- Hf2Ta2NbC5 in Cm: r2SCAN average DOS within approximately ±0.4 eV of the Fermi level 0.257 states/eV per atom
- ZrTaC2 in R-3m: optB86b-vdW average DOS within approximately ±0.4 eV of the Fermi level 0.282 states/eV per atom
- Ti5C2N3 in C2/m: PBEsol average DOS within approximately ±0.4 eV of the Fermi level 0.330 states/eV per atom
- HfZr2CN2 in P3m1, P incorporated on the N sublattice (PN) (next to 3 Hf and 3 Zr), 25% P substitution: rSCAN average DOS within approximately ±0.4 eV of the Fermi level 0.271 states/eV per atom
- Mo6GaAl in Pm-3, Zn substituting for Ga, 1 in 4: PBE average DOS within approximately ±0.4 eV of the Fermi level 0.429 states/eV per atom
- AgInTe2 in R3m, Mg substituting for Ag, 1 in 7: PBE average DOS within approximately ±0.4 eV of the Fermi level 0.212 states/eV per atom
- GeSi3C3Sn in P3m1: PBEsol average DOS within approximately ±0.4 eV of the Fermi level 0.185 states/eV per atom
- HfZrN2 in C2/m, O incorporated on the N sublattice (ON) (next to 2 Hf and 4 Zr), 6.25% O substitution: PBE average DOS within approximately ±0.4 eV of the Fermi level 0.326 states/eV per atom
- ZrTi3Si8 in Cm: PBE average DOS within approximately ±0.4 eV of the Fermi level 0.281 states/eV per atom
- PtPdSi2 in P21/m, As incorporated on the Si sublattice (AsSi) (site 1 of 2), at a (010) biaxial strain of -3% (ordered structure's axes), site fraction 1/16: r2SCAN+D3(BJ)-ATM average DOS within approximately ±0.4 eV of the Fermi level 0.231 states/eV per atom
- WVS3Se in P3m1, Cr incorporated on the vanadium sublattice (Cr(V)), 1 out of 4: LDA average DOS within approximately ±0.4 eV of the Fermi level 0.355 states/eV per atom, net magnetic moment of the simulation cell (spin only) 0.053 Bohr magnetons, maximum local spin moment 0.035 Bohr magnetons
- SrInAl2As in P3m1: optB86b-vdW average DOS within approximately ±0.4 eV of the Fermi level 0.375 states/eV per atom
- B6N3AsP2 in Cm, Sn substituting for P (site 2 of 2), 1 in 4: optB88-vdW average DOS within approximately ±0.4 eV of the Fermi level 0.043 states/eV per atom
- Li2CdPd in Fm-3m, Ga incorporated on the Pd sublattice (GaPd), 1 out of 8: revPBE average DOS within approximately ±0.4 eV of the Fermi level 0.313 states/eV per atom
- LiFeSTe in P3m1: LDA average DOS within approximately ±0.4 eV of the Fermi level 0.664 states/eV per atom
- SnGe2Si5 in P3m1, Al substituting for Ge (next to 1 Ge and 3 Si), 1 in 8: TPSS average DOS within approximately ±0.4 eV of the Fermi level 0.089 states/eV per atom
- W3Mo5N8 in P3m1: AM05 average DOS within approximately ±0.4 eV of the Fermi level 0.388 states/eV per atom
- GaB2As3 in P3m1, neutral F interstitial, 36-atom cell: r2SCAN average DOS within approximately ±0.4 eV of the Fermi level 0.058 states/eV per atom
- SiAl2 in P-3m1, neutral Si vacancy, 27-atom cell: LAK average DOS within approximately ±0.4 eV of the Fermi level 0.373 states/eV per atom
- ZrTiN in Cmmm, O substituting for N (next to 2 Ti and 4 Zr), 25% O: optB88-vdW average DOS within approximately ±0.4 eV of the Fermi level 0.575 states/eV per atom
- WN in P3m1, under +1% of biaxial strain in the (0001) plane: PBEsol average DOS within approximately ±0.4 eV of the Fermi level 0.505 states/eV per atom
- Si4CGe3 in R3m, P incorporated on the Si sublattice (PSi) (next to 1 C), 1 out of 16: PBEsol average DOS within approximately ±0.4 eV of the Fermi level 0.129 states/eV per atom
- HfTiSe2Te2 in P3m1: PBE+D3(BJ) average DOS within approximately ±0.4 eV of the Fermi level 0.359 states/eV per atom
- Ti4CN3 in R-3m, O substituting for N (site 2 of 2), 16.7% O: WC average DOS within approximately ±0.4 eV of the Fermi level 0.429 states/eV per atom